Relaxed structures from a DFT study of interstitial In near the interface of amorphous SiO2 on amorphous InGaZnO4 (model 2)

They can include metastable forms and reference structures, such as a clean host or a free molecule. Learned potentials proposed many of the starting structures, and made any amorphous part.

A periodic cell (Ga20In21O150Si35Zn20, charge +3), relaxed in r2SCAN:
246
Lattice="11 0 0 0 11 0 0 0 26.7144" pbc="T T T"
O 6.997 1.404 0.094
In 8.412 5.77 0.059
O 3.536 9.052 0.151
O 7.306 3.891 0.533
Zn 10.762 3.53 0.624
O 6.751 6.907 0.73
O 9.631 10.518 0.786
Zn 5.837 0.145 0.907
O 6.749 9.469 0.881
Ga 2.546 10.502 1.062
Zn 2.695 7.542 1.215
O 9.771 7.827 1.268
Zn 2.429 2.575 1.677
O 3.995 6.226 1.679
O 4.183 0.109 1.8
O 1.409 9.216 1.79
O 1.12 4.12 1.994
Zn 10.515 0.671 2.091
O 1.515 0.904 2.125
O 9.8 2.523 2.09
O 9.109 5.361 2.066
In 8.481 9.22 2.177
Zn 10.768 6.562 2.286
In 7.967 3.501 2.587
In 5.755 6.694 2.56
O 1.543 6.848 2.902
O 3.536 3.288 3.021
In 2.874 5.235 3.175
O 6.638 2.098 3.353
O 7.495 7.715 3.439
O 9.034 10.86 3.4
Ga 4.59 10.325 3.479
O 6.831 5.147 3.639
Ga 1.624 8.593 3.585
In 0.081 3.525 3.682
O 3.528 8.831 3.698
O 6.406 10.276 3.727
Ga 8.565 6.073 3.8
Zn 1.983 0.738 4.016
Zn 4.856 2.442 4.091
Ga 7.457 0.738 4.295
O 9.253 4.17 4.401
O 4.494 6.336 4.388
O 10.129 6.856 4.366
O 3.847 0.662 4.535
O 0.904 10.043 4.568
O 0.556 1.835 4.779
Zn 10.149 0.101 4.996
O 1.632 4.708 5.115
Zn 6.905 8.748 5.087
Ga 5.819 5.269 5.303
Ga 3.745 7.771 5.411
O 8.732 1.412 5.515
O 1.8 7.816 5.509
O 4.667 3.79 5.625
O 5.047 9.084 5.936
In 0.276 6.294 6.041
O 8.295 9.641 6.135
O 6.179 1.065 6.245
Ga 2.93 3.888 6.233
O 6.684 6.845 6.151
In 9.062 3.392 6.364
O 7.095 4.332 6.391
Ga 1.181 9.458 6.387
In 4.328 0.122 6.572
O 2.762 2.034 6.636
Ga 0.947 1.83 6.656
O 0.168 0.134 6.806
O 3.988 6.711 6.993
Zn 7.888 0.493 7.127
O 9.553 5.477 7.062
Zn 6.154 2.807 7.208
Ga 7.766 5.888 7.333
O 2.712 9.881 7.296
O 10.931 3.155 7.36
Zn 5.555 7.838 7.469
O 10.874 8.545 7.498
Ga 9.008 8.866 7.609
O 8.127 2.36 8.031
O 2.69 4.268 8.051
O 1.081 6.247 8.13
Ga 3.042 6.119 8.427
O 8.134 7.511 8.47
O 4.357 0.602 8.665
Zn 3.201 2.376 8.729
Zn 0.544 4.423 8.71
O 8.787 10.443 8.675
In 10.815 0.082 8.839
O 5.365 3.139 8.929
O 1.415 1.443 9.105
O 7.352 5.154 9.07
O 5.378 8.76 9.069
Ga 0.695 7.829 9.193
In 3.491 9.74 9.279
O 2.616 7.683 9.626
Ga 8.609 3.002 9.667
O 4.341 5.871 9.815
Ga 8.828 6.213 9.814
Ga 5.735 4.666 9.897
O 0.864 9.643 9.884
O 9.899 1.589 10.148
O 9.637 4.488 10.16
O 10.324 7.278 10.265
Zn 8.352 0.287 10.443
In 5.322 1.474 10.362
Ga 0.666 2.095 10.638
In 6.752 8.659 10.552
O 3.573 2.533 10.73
O 1.09 3.892 10.81
O 7.418 2.242 10.894
O 6.382 10.803 10.983
O 7.869 6.952 11.238
Ga 3.698 7.056 11.191
O 3.587 10.416 11.277
Ga 2.819 3.865 11.637
O 8.467 9.608 11.634
O 5.929 4.608 11.746
In 1.565 10.155 11.781
Zn 10.557 4.636 11.965
O 5.287 7.872 12.012
O 0.864 1.118 12.152
O 3.044 5.614 12.248
In 9.622 7.935 12.286
O 2.585 8.143 12.372
Zn 7.057 3.226 12.583
In 6.743 6.206 12.856
O 10.72 6.271 12.879
In 7.232 10.877 12.907
Zn 1.446 6.836 13.211
O 0.166 9.191 13.185
In 4.099 9.407 13.15
O 6.103 1.789 13.438
O 2.63 3.329 13.39
O 10.361 3.401 13.619
O 8.08 4.588 13.581
O 8.128 7.507 13.867
O 2.324 10.466 13.904
O 8.795 0.51 13.965
In 0.981 2.071 13.969
O 5.546 10.492 14.192
In 3.499 4.955 14.292
O 5.278 6.145 14.41
Si 0.967 9.804 14.483
Si 9.213 4.015 14.633
Si 5.513 1.066 14.773
O 0.067 0.024 15.091
O 2.168 6.343 15.108
O 4.039 1.51 15.223
Si 9.43 10.851 15.272
Si 8.094 7.991 15.415
O 3.922 8.215 15.379
O 8.421 2.923 15.53
O 9.019 9.305 15.457
Si 5.23 7.237 15.646
O 1.259 8.709 15.615
O 9.895 5.007 15.734
O 6.496 8.204 15.715
O 1.625 2.574 15.787
O 6.503 1.212 16.035
Si 2.446 7.688 15.991
Si 3.142 2.429 16.211
O 3.942 3.947 16.187
O 9.029 0.616 16.618
Si 7.929 1.791 16.57
O 8.562 7.003 16.572
O 4.947 6.305 16.924
Si 9.435 5.757 17.11
Si 4.682 4.791 17.442
O 2.587 7.628 17.57
O 3.174 1.922 17.716
O 6.054 4.089 17.792
O 7.828 2.303 18.084
O 8.524 4.837 18.055
O 10.61 6.31 18.07
O 0.746 0.806 18.416
Si 7.441 3.781 18.583
O 3.68 4.792 18.671
Si 2.009 1.786 18.835
Si 2.601 7.972 19.165
O 9.842 9.814 19.237
O 1.4 3.216 19.261
O 3.018 9.5 19.459
Si 10.845 0.07 19.566
Si 10.868 6.612 19.662
O 1.155 7.578 19.736
O 3.674 7.061 19.93
O 2.863 1.113 20.033
O 7.312 3.825 20.173
Si 3.794 5.477 20.154
O 9.931 1.167 20.358
O 0.105 5.195 20.43
O 9.691 7.464 20.394
Si 1.233 4.045 20.644
Si 9.27 9.018 20.58
O 0.948 10.497 20.62
Si 2.546 10.616 20.55
O 5.24 5.276 20.767
O 7.68 9.067 20.948
O 2.621 4.803 21.024
Si 6.455 4.447 21.397
Si 9.373 0.613 21.785
O 0.942 2.941 21.796
O 9.799 10.001 21.822
O 7.75 0.564 21.884
O 3.162 10.48 22.009
Si 7.22 10.034 22.199
O 5.814 3.244 22.255
O 7.334 5.453 22.267
O 5.631 9.887 22.309
O 10.015 1.531 22.953
Si 4.387 10.61 23.026
Si 0.438 2.287 23.172
O 8.797 7.406 23.347
O 4.864 1.097 23.426
O 9.616 4.988 23.421
Si 8.253 5.88 23.514
Si 5.286 2.628 23.621
O 7.825 9.754 23.697
O 1.355 1.227 24.025
O 3.935 3.361 24.202
O 0.453 3.461 24.276
O 0.942 5.996 24.289
Si 8.86 8.681 24.339
O 3.887 9.92 24.394
Si 10.776 4.891 24.508
O 6.457 2.841 24.747
O 3.207 7.347 24.81
O 10.304 9.197 24.779
O 7.546 5.646 24.924
Si 2.059 6.364 25.393
O 5.574 8.285 25.433
Si 4.001 8.651 25.363
Si 1.182 1.284 25.642
Si 3.465 3.527 25.728
O 8.173 8.214 25.773
O 2.759 4.961 25.945
O 10.249 4.907 26.071
O 10.738 1.813 26.233
O 2.356 2.372 26.275
O 1.51 10.827 26.264
Si 6.379 2.898 26.362
Zn 8.938 1 26.537
Si 6.741 8.239 26.51
O 1.307 7.146 26.602
O 4.769 3.158 26.685
In 0.005 8.984 26.69

A periodic cell (Ga20In21O150Si35Zn20, charge +3), relaxed in r2SCAN:
246
Lattice="11 0 0 0 11 0 0 0 26.7144" pbc="T T T"
O 7.034 1.388 0.081
In 8.453 5.755 0.061
O 3.582 8.994 0.132
O 7.328 3.876 0.524
Zn 10.806 3.476 0.553
O 6.782 6.877 0.735
O 9.67 10.484 0.788
Zn 5.863 0.122 0.854
O 6.753 9.433 0.864
Ga 2.589 10.445 1.021
Zn 2.725 7.483 1.17
O 9.796 7.791 1.248
Zn 2.453 2.526 1.653
O 4.029 6.197 1.685
O 4.224 0.059 1.772
O 1.475 9.143 1.76
O 1.162 4.087 1.922
O 9.806 2.493 2.019
Zn 10.531 0.64 2.131
O 1.548 0.841 2.051
O 9.167 5.322 2.076
In 8.495 9.196 2.146
Zn 10.805 6.534 2.249
In 7.983 3.458 2.559
In 5.787 6.671 2.566
O 1.563 6.779 2.898
O 3.58 3.253 2.974
In 2.916 5.188 3.168
O 6.68 2.06 3.367
O 7.543 7.675 3.425
Ga 4.643 10.281 3.449
O 9.052 10.832 3.377
In 0.061 3.55 3.575
O 6.876 5.108 3.617
Ga 1.704 8.522 3.551
O 3.604 8.774 3.694
O 6.451 10.239 3.741
Ga 8.603 6.03 3.798
Zn 1.994 0.634 3.932
Zn 4.879 2.395 4.046
Ga 7.479 0.711 4.336
O 9.263 4.095 4.408
O 4.545 6.277 4.408
O 10.158 6.786 4.418
O 3.868 0.612 4.494
O 0.934 9.947 4.503
O 0.628 1.86 4.582
O 1.687 4.666 5.116
Zn 6.968 8.699 5.084
Zn 10.007 10.713 5.072
Ga 5.9 5.207 5.288
Ga 3.834 7.733 5.427
O 1.887 7.759 5.494
O 8.787 1.289 5.574
O 4.757 3.723 5.592
In 0.371 6.24 6.035
O 5.137 9.048 5.954
O 8.506 9.542 6.004
O 6.754 6.782 6.135
O 6.247 1.036 6.242
Ga 3.026 3.862 6.21
Ga 1.293 9.405 6.336
Ga 0.994 1.852 6.375
In 9.077 3.254 6.365
O 7.172 4.275 6.397
In 4.376 0.128 6.536
O 0.3 0.104 6.627
O 2.791 2.008 6.592
O 9.667 5.279 7.122
O 4.005 6.746 7.052
Zn 7.89 0.493 7.234
Zn 6.173 2.796 7.25
Ga 7.856 5.835 7.321
O 2.778 9.901 7.27
O 10.908 2.854 7.449
Zn 5.637 7.769 7.495
O 0.006 8.518 7.48
Ga 9.144 8.856 7.563
O 2.843 4.255 7.984
O 8.113 2.323 8.128
O 1.047 6.158 8.175
O 8.321 7.452 8.349
Ga 2.974 6.09 8.415
In 10.938 0.324 8.597
O 4.448 0.636 8.624
Zn 0.03 4.496 8.62
O 8.926 10.431 8.584
Zn 3.192 2.416 8.741
O 5.431 3.161 8.976
O 7.214 5.336 9.048
O 5.484 8.781 9.051
Ga 0.61 7.834 9.225
In 3.604 9.752 9.219
O 1.601 1.31 9.278
O 2.491 7.835 9.594
Ga 8.588 2.739 9.842
O 4.206 5.923 9.846
Ga 5.653 4.743 9.892
Ga 8.724 6.213 9.858
O 9.518 4.394 10.139
O 0.258 9.729 10.053
O 9.987 1.49 10.203
O 10.307 7.147 10.314
In 5.327 1.485 10.372
Zn 9.421 10.602 10.587
Ga 0.772 2.049 10.721
O 3.605 2.618 10.743
In 6.681 8.774 10.686
O 1.052 3.852 10.9
O 7.367 2.136 11.117
O 3.385 10.467 11.144
Ga 3.61 7.087 11.233
O 7.817 7.022 11.262
O 5.967 10.708 11.286
Ga 2.79 3.892 11.691
O 5.879 4.708 11.729
O 8.405 9.6 11.754
In 1.461 10.092 11.755
Zn 10.555 4.632 11.97
O 5.217 7.893 12.018
O 0.81 1.073 12.237
O 2.99 5.645 12.3
In 9.575 7.862 12.386
O 2.573 8.204 12.369
Zn 6.954 3.37 12.646
In 7.287 0.324 12.716
O 10.729 6.247 12.923
In 6.654 6.29 12.887
In 4.174 9.631 12.97
O 0.156 9.13 13.25
Zn 1.429 6.913 13.267
O 2.611 3.339 13.44
O 8.079 4.699 13.528
O 6.036 1.968 13.561
O 10.328 3.45 13.656
O 8.894 0.693 13.833
O 8.092 7.498 13.915
O 2.343 10.452 13.865
In 0.928 2.1 14.011
O 5.599 10.582 14.159
In 3.435 4.987 14.351
O 5.227 6.173 14.456
Si 1.001 9.821 14.497
Si 9.163 4.101 14.62
Si 5.507 1.09 14.831
O 0.079 0.059 15.039
O 2.125 6.407 15.143
Si 9.428 10.977 15.157
O 4.018 1.486 15.293
O 8.885 9.477 15.311
Si 8.077 8.097 15.424
O 8.291 3.034 15.473
O 3.922 8.23 15.518
O 9.814 5.079 15.748
Si 5.21 7.243 15.718
O 1.281 8.792 15.694
O 1.592 2.571 15.83
O 6.494 8.185 15.796
O 6.506 1.234 16.095
Si 2.439 7.73 16.059
Si 3.111 2.422 16.244
O 3.888 3.954 16.218
O 9.08 0.758 16.51
Si 7.929 1.883 16.546
O 8.754 7.248 16.59
O 4.984 6.265 16.981
Si 9.387 5.863 17.114
Si 4.631 4.769 17.485
O 2.533 7.585 17.64
O 3.151 1.929 17.754
O 5.938 3.967 17.878
O 8.287 5.052 17.962
O 7.939 2.425 18.055
O 10.581 6.223 18.138
O 0.728 0.788 18.444
Si 7.405 3.853 18.565
O 3.607 4.82 18.697
Si 1.984 1.777 18.861
Si 2.561 7.949 19.226
O 1.367 3.206 19.281
O 9.837 9.786 19.255
O 2.975 9.482 19.502
Si 10.826 0.053 19.589
Si 10.839 6.573 19.714
O 1.115 7.552 19.8
O 3.634 7.054 20.013
O 2.838 1.104 20.062
O 7.359 3.889 20.164
Si 3.76 5.464 20.191
O 9.895 1.14 20.377
O 9.651 7.43 20.42
O 0.08 5.167 20.501
Si 9.25 8.99 20.589
Si 2.517 10.61 20.583
Si 1.214 4.019 20.672
O 0.919 10.5 20.665
O 5.218 5.239 20.772
O 7.657 9.047 20.942
O 2.603 4.768 21.068
Si 6.463 4.448 21.389
Si 9.35 0.582 21.804
O 0.924 2.89 21.798
O 9.769 9.967 21.841
O 7.728 0.538 21.909
O 3.141 10.478 22.041
O 5.863 3.209 22.231
Si 7.202 10.003 22.199
O 7.305 5.463 22.288
O 5.612 9.855 22.292
O 10.002 1.486 22.978
Si 4.39 10.593 23.027
Si 0.428 2.241 23.173
O 4.895 1.071 23.428
O 9.609 4.955 23.408
O 8.823 7.382 23.354
Si 8.256 5.863 23.518
Si 5.327 2.603 23.598
O 7.796 9.71 23.7
O 1.373 1.188 24.002
O 3.975 3.343 24.175
O 0.449 3.422 24.271
O 0.955 5.956 24.255
Si 8.864 8.665 24.333
O 3.922 9.895 24.403
Si 10.781 4.86 24.482
O 6.495 2.822 24.727
O 3.221 7.311 24.776
O 10.303 9.203 24.769
O 7.567 5.631 24.937
Si 4.032 8.602 25.337
Si 2.075 6.322 25.356
O 5.6 8.213 25.409
Si 1.222 1.227 25.617
Si 3.495 3.492 25.698
O 8.197 8.191 25.776
O 2.778 4.923 25.915
O 10.27 4.886 26.052
O 10.783 1.757 26.211
O 2.396 2.322 26.24
O 1.552 10.763 26.222
Si 6.411 2.881 26.341
Zn 8.982 0.972 26.542
Si 6.758 8.196 26.496
O 1.326 7.104 26.57
O 4.799 3.13 26.661
In 0.031 8.958 26.666

A periodic cell (Ga20In21O150Si35Zn20, net moment 1 μB), relaxed in r2SCAN:
246
Lattice="11 0 0 0 11 0 0 0 26.7144" pbc="T T T"
Zn 8.97 1.157 0.149
O 6.939 1.437 0.131
In 8.412 5.785 0.07
O 3.531 9.046 0.126
O 7.261 3.938 0.51
Zn 10.696 3.5 0.627
O 6.738 6.92 0.708
O 9.677 10.498 0.842
O 6.756 9.482 0.88
Zn 5.844 0.159 0.96
Ga 2.527 10.511 1.073
Zn 2.687 7.528 1.177
O 9.742 7.773 1.242
Zn 2.328 2.569 1.71
O 4.012 6.251 1.676
O 1.408 9.187 1.743
O 4.167 0.09 1.792
O 9.531 2.334 1.757
O 0.973 4.026 2.036
O 9.093 5.306 2.044
O 1.498 0.873 2.178
In 8.496 9.23 2.206
Zn 10.51 0.628 2.268
Zn 10.746 6.485 2.268
In 7.941 3.448 2.566
In 5.764 6.73 2.572
O 1.535 6.813 2.813
O 3.529 3.33 2.937
In 2.916 5.275 3.208
O 6.617 2.067 3.376
O 7.525 7.692 3.43
O 8.991 10.897 3.429
Ga 1.595 8.552 3.535
Ga 4.582 10.317 3.477
O 6.81 5.133 3.621
O 3.494 8.847 3.708
O 6.398 10.256 3.721
Ga 8.552 6.011 3.78
In 0.185 3.547 3.902
Zn 4.818 2.443 4.01
Zn 1.938 0.714 4.123
O 9.217 4.042 4.348
Ga 7.394 0.736 4.408
O 4.486 6.361 4.42
O 10.138 6.729 4.353
O 3.849 0.68 4.495
O 0.763 9.996 4.458
O 0.489 1.746 4.888
O 1.667 4.703 5.083
Zn 6.958 8.735 5.096
Zn 10.03 10.957 5.142
Ga 5.82 5.255 5.289
O 1.764 7.772 5.396
Ga 3.72 7.833 5.437
O 8.718 1.349 5.635
O 4.685 3.75 5.565
O 5.118 9.094 5.931
O 8.529 9.573 5.959
In 0.279 6.297 6.077
O 6.672 6.843 6.148
O 6.242 1.036 6.216
Ga 2.932 3.808 6.189
Ga 1.092 9.413 6.236
In 9.014 3.332 6.368
O 7.099 4.338 6.389
In 4.37 0.146 6.539
O 2.721 1.981 6.583
Ga 0.887 1.718 6.872
O 2.72 9.896 6.914
O 3.874 6.842 7.048
O 0.233 10.977 7.047
O 9.548 5.405 7.104
Zn 6.138 2.813 7.18
Zn 7.906 0.527 7.31
O 10.889 3.165 7.303
Ga 7.777 5.925 7.323
O 10.966 8.363 7.425
Zn 5.497 7.825 7.465
Ga 9.178 8.91 7.511
O 2.886 4.301 7.944
O 8.053 2.368 8.128
O 1.013 6.112 8.136
O 8.31 7.54 8.408
Ga 2.965 6.101 8.465
O 4.529 0.712 8.62
Zn 10.987 4.54 8.647
Zn 3.333 2.569 8.734
O 8.524 10.236 8.679
In 1.884 10.571 8.76
O 1.53 1.625 8.949
O 5.441 3.26 8.92
O 7.256 5.348 9.046
Ga 0.627 7.714 9.243
O 5.592 8.519 9.172
O 2.428 7.526 9.736
Ga 8.623 2.754 9.815
Ga 5.71 4.803 9.895
O 4.245 5.871 9.872
Ga 8.747 6.184 9.859
In 4.27 9.915 9.864
In 7.348 8.954 10.078
O 0.415 9.582 10.063
O 9.963 1.571 10.206
O 9.527 4.408 10.158
Zn 9.788 10.679 10.155
In 5.488 1.675 10.342
O 10.324 7.073 10.333
Ga 0.692 2.038 10.529
O 3.665 2.616 10.723
O 6.22 10.733 10.809
O 1.05 3.818 10.903
O 7.42 2.225 11.144
Ga 3.612 7.065 11.241
O 7.867 7.127 11.204
O 8.702 9.744 11.548
Ga 2.776 3.85 11.653
O 5.967 4.727 11.736
O 3.678 10.608 11.73
In 1.65 10.058 11.803
Zn 10.56 4.63 11.958
O 0.941 1.05 12.065
O 5.131 7.856 12.123
O 2.96 5.604 12.301
In 9.617 7.928 12.319
In 7.365 0.24 12.479
O 2.541 8.169 12.453
Zn 7.037 3.416 12.705
In 6.621 6.439 12.754
O 10.671 6.237 12.956
Zn 1.397 6.834 13.214
O 0.153 9.139 13.249
In 4.173 9.399 13.35
O 2.683 3.274 13.41
O 6.108 1.917 13.453
O 8.15 4.731 13.581
O 10.391 3.396 13.652
O 8.745 0.595 13.901
In 1.005 2.005 13.887
O 8.07 7.585 13.852
O 2.301 10.437 14.041
O 5.761 10.532 14.128
In 3.489 4.943 14.282
O 5.279 6.106 14.454
Si 0.931 9.777 14.536
Si 9.246 4.083 14.612
Si 5.615 1.051 14.732
O 0.009 0.016 15.064
O 2.153 6.315 15.149
O 4.109 1.415 15.218
Si 9.367 10.918 15.19
Si 8.05 8.056 15.394
O 8.383 3.035 15.51
O 3.908 8.185 15.453
O 8.91 9.401 15.458
O 1.649 2.444 15.74
Si 5.212 7.18 15.685
O 1.21 8.685 15.698
O 9.936 5.024 15.768
O 6.463 8.16 15.788
Si 2.407 7.66 16.019
O 6.523 1.288 16.057
Si 3.172 2.335 16.145
O 3.937 3.886 16.173
Si 7.953 1.874 16.537
O 8.643 7.095 16.527
O 9.058 0.712 16.553
O 4.933 6.245 16.966
Si 9.427 5.813 17.089
Si 4.649 4.72 17.433
O 2.561 7.575 17.604
O 3.184 1.881 17.681
O 6.004 4.017 17.847
O 8.422 4.967 18.025
O 7.921 2.378 18.067
O 10.601 6.304 18.093
O 0.75 0.766 18.386
Si 7.443 3.822 18.572
O 3.638 4.748 18.663
Si 2.013 1.755 18.783
O 1.394 3.18 19.224
Si 2.592 7.931 19.184
O 9.85 9.775 19.225
Si 10.847 0.041 19.537
O 3.021 9.46 19.47
Si 10.863 6.584 19.678
O 1.153 7.546 19.784
O 3.667 7.019 19.948
O 2.862 1.088 19.994
Si 3.782 5.43 20.138
O 7.353 3.848 20.173
O 9.932 1.139 20.323
O 0.101 5.152 20.422
O 9.689 7.438 20.415
Si 2.546 10.6 20.533
Si 1.23 3.995 20.616
Si 9.273 8.997 20.576
O 0.949 10.476 20.599
O 5.233 5.228 20.74
O 7.679 9.059 20.928
O 2.613 4.756 21.014
Si 6.466 4.441 21.391
O 0.948 2.875 21.747
O 7.756 0.556 21.839
Si 9.38 0.601 21.76
O 9.803 9.989 21.803
O 3.164 10.483 21.991
O 5.838 3.234 22.249
Si 7.223 10.033 22.179
O 7.309 5.475 22.262
O 5.631 9.897 22.276
O 10.022 1.52 22.918
Si 4.39 10.614 23.011
Si 0.446 2.27 23.152
O 8.775 7.426 23.321
O 4.863 1.103 23.394
O 9.606 5.008 23.388
Si 8.245 5.898 23.508
Si 5.287 2.632 23.621
O 7.832 9.765 23.666
O 1.375 1.228 24
O 3.93 3.367 24.178
O 0.463 3.486 24.196
O 0.935 6.007 24.241
Si 8.86 8.691 24.332
O 3.892 9.915 24.366
Si 10.77 4.899 24.48
O 6.447 2.839 24.744
O 3.214 7.353 24.764
O 10.32 9.162 24.755
O 7.551 5.665 24.916
Si 2.051 6.38 25.348
O 5.581 8.3 25.414
Si 4.004 8.651 25.35
Si 1.193 1.287 25.628
Si 3.451 3.538 25.712
O 8.162 8.242 25.752
O 2.746 4.977 25.897
O 10.244 4.903 26.032
O 10.765 1.834 26.158
O 2.362 2.38 26.245
O 1.538 10.837 26.247
Si 6.355 2.914 26.368
O 1.303 7.159 26.547
Si 6.74 8.261 26.51
O 4.75 3.199 26.661
In 10.975 8.989 26.702

A periodic cell (Ga20In21O150Si35Zn20, net moment 1 μB), relaxed in r2SCAN:
246
Lattice="11 0 0 0 11 0 0 0 26.7144" pbc="T T T"
Zn 8.924 1.031 0.108
O 6.937 1.374 0.104
In 8.428 5.757 0.081
O 3.561 9.01 0.11
Zn 10.632 3.323 0.498
O 7.246 3.906 0.515
O 6.778 6.916 0.688
O 9.713 10.418 0.818
O 6.78 9.46 0.866
Zn 5.86 0.131 1.019
Ga 2.537 10.46 1.028
O 9.823 7.63 1.085
Zn 2.784 7.535 1.228
Zn 2.267 2.601 1.643
Zn 0.087 6.178 1.584
O 9.466 2.252 1.676
O 4.076 6.229 1.696
O 1.451 9.102 1.721
O 4.16 0.029 1.802
O 0.914 4.106 1.774
O 1.48 0.844 2
O 9.183 5.269 2.038
In 8.584 9.102 2.112
Zn 10.481 0.625 2.258
In 7.973 3.444 2.574
In 5.851 6.703 2.566
O 3.435 3.293 2.948
O 1.495 6.694 2.866
O 6.601 2.048 3.332
In 3.033 5.289 3.275
O 7.601 7.682 3.393
O 8.99 10.788 3.373
Ga 1.572 8.435 3.545
Ga 4.563 10.235 3.486
O 6.915 5.133 3.612
Ga 8.725 6.039 3.744
O 3.505 8.74 3.67
O 6.378 10.228 3.728
In 0.261 3.84 3.756
Zn 1.93 0.6 3.889
Zn 4.783 2.402 3.974
Ga 7.39 0.708 4.337
O 9.282 4.043 4.346
O 4.592 6.328 4.424
O 0.85 9.923 4.448
O 3.798 0.616 4.477
O 0.606 1.915 4.487
O 10.052 6.871 4.648
Zn 6.956 8.676 5.062
Zn 9.925 10.65 5.078
O 1.731 4.736 5.191
Ga 5.942 5.207 5.278
Ga 3.793 7.759 5.435
O 4.748 3.743 5.52
O 1.855 7.764 5.474
O 8.741 1.267 5.551
O 5.11 9.057 5.916
O 8.445 9.541 6.028
O 6.22 1.037 6.224
In 0.325 6.303 6.16
O 6.742 6.776 6.172
Ga 0.99 1.84 6.278
In 9.075 3.224 6.333
Ga 3.062 3.868 6.252
Ga 1.256 9.414 6.311
O 7.17 4.255 6.405
In 4.335 0.16 6.522
O 0.282 0.096 6.582
O 2.776 2.015 6.585
O 3.959 6.769 7.06
Zn 7.847 0.457 7.221
O 9.65 5.188 7.195
O 2.757 9.9 7.23
Zn 6.194 2.775 7.281
Ga 7.854 5.814 7.348
O 0.002 8.45 7.443
O 10.898 2.744 7.463
Zn 5.609 7.781 7.486
Ga 9.15 8.84 7.555
O 2.885 4.248 8.023
O 8.121 2.293 8.138
O 1.036 6.129 8.261
Ga 2.967 6.09 8.445
O 8.362 7.425 8.361
In 10.876 0.508 8.537
O 4.417 0.66 8.613
Zn 10.996 4.453 8.634
O 8.942 10.431 8.555
Zn 3.164 2.411 8.776
O 5.461 3.151 9.007
O 5.466 8.816 9.034
O 7.211 5.34 9.083
In 3.567 9.763 9.189
O 1.586 1.336 9.329
Ga 0.612 7.859 9.25
O 2.503 7.836 9.606
Ga 8.567 2.733 9.863
Ga 5.651 4.739 9.917
O 4.217 5.928 9.861
Ga 8.739 6.216 9.883
O 0.298 9.755 9.988
O 9.509 4.393 10.184
O 9.966 1.499 10.251
In 5.297 1.46 10.387
O 10.319 7.173 10.363
Zn 9.471 10.493 10.512
In 6.7 8.792 10.661
Ga 0.742 2.053 10.772
O 3.618 2.653 10.774
O 1.044 3.854 10.974
O 3.353 10.544 11.101
O 7.356 2.127 11.157
Ga 3.628 7.124 11.224
O 7.845 7.029 11.298
O 5.917 10.692 11.39
Ga 2.79 3.92 11.713
In 1.452 10.099 11.745
O 5.862 4.731 11.771
O 8.433 9.63 11.79
Zn 10.546 4.671 11.986
O 5.239 7.899 12.016
O 0.805 1.073 12.288
O 2.986 5.686 12.308
In 9.59 7.882 12.411
O 2.606 8.259 12.362
Zn 6.941 3.393 12.65
In 7.366 0.366 12.692
In 6.656 6.332 12.896
In 4.254 9.743 12.866
O 10.739 6.262 12.983
Zn 1.437 6.983 13.237
O 0.216 9.124 13.322
O 2.642 3.379 13.482
O 6.118 1.98 13.633
O 8.057 4.707 13.598
O 10.328 3.461 13.697
O 8.908 0.709 13.926
O 2.404 10.491 13.885
In 0.953 2.137 14.026
O 8.113 7.511 13.973
O 5.634 10.58 14.218
In 3.468 5.062 14.33
O 5.259 6.234 14.511
Si 1.076 9.86 14.527
Si 9.162 4.104 14.65
Si 5.569 1.079 14.866
O 0.129 0.079 15.086
O 2.151 6.465 15.153
Si 9.483 10.979 15.212
O 4.08 1.517 15.316
O 8.956 9.474 15.397
O 8.324 3.042 15.548
Si 8.113 8.113 15.47
O 3.968 8.263 15.65
O 9.827 5.082 15.783
Si 5.256 7.284 15.78
O 1.351 8.869 15.769
O 1.629 2.584 15.858
O 6.54 8.225 15.882
Si 2.469 7.758 16.093
O 6.543 1.217 16.163
Si 3.161 2.462 16.229
O 3.927 3.998 16.221
O 9.132 0.755 16.579
Si 7.968 1.867 16.587
O 8.769 7.25 16.65
O 5.065 6.284 17.044
Si 9.408 5.861 17.139
Si 4.674 4.785 17.49
O 2.516 7.534 17.678
O 3.206 1.974 17.75
O 5.965 3.963 17.908
O 8.328 5.046 18.02
O 7.967 2.412 18.102
O 10.621 6.217 18.151
O 0.768 0.796 18.399
Si 7.431 3.843 18.59
O 3.637 4.827 18.7
Si 2.015 1.796 18.819
Si 2.573 7.933 19.243
O 9.876 9.778 19.2
O 1.378 3.215 19.253
Si 10.851 0.059 19.531
O 2.992 9.472 19.49
Si 10.861 6.568 19.722
O 1.135 7.546 19.852
O 2.86 1.112 20.023
O 3.651 7.051 20.044
O 7.371 3.869 20.192
Si 3.776 5.457 20.194
O 9.906 1.144 20.299
O 9.662 7.435 20.399
O 0.089 5.159 20.509
Si 9.268 8.999 20.536
Si 2.535 10.623 20.548
O 0.937 10.516 20.622
Si 1.225 4.007 20.657
O 5.224 5.219 20.79
O 7.671 9.061 20.869
O 2.61 4.759 21.058
Si 6.466 4.422 21.41
Si 9.348 0.599 21.729
O 7.724 0.548 21.801
O 0.942 2.859 21.757
O 9.781 9.989 21.772
O 3.166 10.501 22
Si 7.214 10.014 22.133
O 5.861 3.178 22.237
O 5.625 9.836 22.24
O 7.299 5.447 22.297
O 9.985 1.509 22.897
Si 4.408 10.565 23.002
Si 0.422 2.229 23.139
O 8.776 7.412 23.295
O 4.943 1.023 23.427
O 9.623 5.001 23.381
Si 8.258 5.887 23.512
Si 5.332 2.569 23.613
O 7.839 9.757 23.617
O 1.357 1.159 23.94
O 3.952 3.274 24.149
O 0.443 3.429 24.207
O 0.961 5.951 24.281
Si 8.868 8.688 24.29
O 3.886 9.833 24.331
Si 10.776 4.857 24.475
O 6.478 2.826 24.74
O 10.342 9.139 24.698
O 3.206 7.282 24.817
O 7.583 5.666 24.929
Si 4.018 8.594 25.337
Si 2.09 6.261 25.395
O 5.593 8.248 25.391
Si 1.19 1.171 25.567
Si 3.466 3.413 25.68
O 8.168 8.281 25.715
O 2.79 4.859 25.89
O 10.248 4.859 26.028
O 10.744 1.684 26.085
O 2.357 2.267 26.182
O 1.551 10.713 26.164
Si 6.369 2.863 26.366
Si 6.758 8.253 26.481
O 4.75 3.082 26.648
In 0.017 8.967 26.639
O 1.345 6.97 26.657
